Computed values

pristine (0001) facet of β-phase Si3N4, surface N atom (bonded to 2 Si, and to C and Mg of the adsorbate; 0.5 Å below the adsorbate-free surface's top heavy atom) beside reacted MgCp2 (split into C5H5Mg (on N and Si) and C5H5 (on Si)), coverage 0.67 × 10¹⁴ cm⁻² by r2SCAN+rVV10 (remark: the surface is metastable, as it has a lower form; other products may be lower) → shortest N–Si bond length 1.71 Å, maximum N–Si bond length 1.73 Å, d(N–C_ads) 1.47 Å, d(N–Mg_ads) 2.36 Å